Computed values

| formula | space group | case | method | remark | result |
|---|---|---|---|---|---|
| monoclinic hafnium oxide | P21/c, monoclinic | niobium substituting for hafnium neighboring barium substituting for hafnium (Nb(Hf)–Ba(Hf)), charge 0, spin 1/2, about C1 symmetry, nucleus: O with 3 Hf at 2.05 to 2.12 Å, 2.66 Å from the atom with the most spin | hybrid DFT (HSE06) | this charge is never the stable one | ¹⁷O A_iso -6.08 MHz; ¹⁷O dipolar hyperfine coupling T (A∥ = a_iso + 2T) -4.02 MHz; e²qQ/h for ¹⁷O -0.70 MHz; EFG asymmetry parameter η 0.72; Voronoi spin population of the atom 0.022 electrons; spin-up minus spin-down s occupation in the atom's PAW sphere 0.001 electrons |
| baddeleyite (zirconia) | - | platinum substituting for zirconium (Pt(Zr)), charge +1, spin 1/2, about C1 symmetry, nucleus: O with 3 Zr at 2.05 to 2.19 Å, 2.79 Å from the atom with the most spin | DD-PBE0 on HSE06 geometries | - | ¹⁷O A_iso -4.54 MHz; ¹⁷O dipolar hyperfine coupling T (A∥ = a_iso + 2T) -4.87 MHz; e²qQ/h for ¹⁷O 0.94 MHz; Voronoi spin population of the atom 0.027 electrons |